First-principles data

HISS run on threefold-coordinated Si atom bonded to two Si and one O near the interface in HfO2 on Si(001) with a nitrided SiO2 interlayer, 0.4 Å into the Si from interface 1, the upper (001) face of Si against SiO2, total charge 0, reaction: Si• + H2 → Si-H + H (remark: one path at one site in one model; the same calculation in HSE06 missed its lab check) finished: reaction energy ΔE_r with non-interacting reactants and non-interacting products = 0.82 eV
RPBE run on a Ga dangling bond (backed by three N) near the interface of SiO2 on the polar faces of GaN, 0.7 Å into the GaN from interface 1, the Ga face, (0001), of GaN against SiO2, total charge 0, reaction: Ga• + HF → Ga-F + H (remark: one path at one site in one model; may include a change elsewhere in the stack; not checked against measurements) finished: reaction energy ΔE_r with non-interacting reactants and non-interacting products = 1.09 eV
r²SCAN run on Si dangling bond back-bonded to two Si and one O near the Al2O3/Si(001) interface, 0.6 Å into the Si from interface 2, the lower (001) face of Si against Al2O3, total charge 0, reaction: Si• + HF → Si-F + H (remark: one path at one site in one model; an end point may not be fully relaxed; not checked against measurements) finished: reaction energy ΔE_r with non-interacting reactants and non-interacting products = -0.20 eV